Calculated properties

Calculations on the dissociation of adsorbed Pt(CH₂CHCH₂)₂ into adsorbed Pt(CH₂CHCH₂)(CH₂CHCH) and H on Pt(111) with optB88-vdW//rev-vdW-DF2 (remark: this method puts whole depositions too far uphill) yield a reaction energy (each species adsorbed separately) of 0.13 eV.
Calculations on the elementary step CH₂NH₂* → CH₂* + NH₂* over Al/Cu-terminated CuAl₂(101) (θ phase) with optB88-vdW//rev-vdW-DF2 (remark: not checked against measurements) yield a reaction energy (each species adsorbed separately) of -0.42 eV.